Calculated properties

| Formula | Case | Theory | Distance from B to C (the 4 nearest C) [Å] | Stretching force constant between B and C (the 4 nearest C) [eV/Å²] |
|---|---|---|---|---|
| diamond (carbon) | substitutional B impurity, q = -1 | PBEsol | 1.58 | 16.2 |